First-principles data

r2SCAN+rVV10 predicts that alpha-CuV2O6 (P-1) has a density of 4.52 g/cm³, an energy above competing phases of -20 meV/atom and a cohesive energy of 5.62 eV/atom.